We ran r2SCAN with HSE06 band edges on N on O's site in CaH2P2O7 (C2/c) (site 4e at 0 0.53 0.25) and found that its FWHM at 300 K of the luminescence from electron capture by a centre of charge 0 is 1.03 eV.

When a (111) slab of B32 NaIn (Na termination above In) is calculated with r²SCAN, the electron work function is 2.6 eV.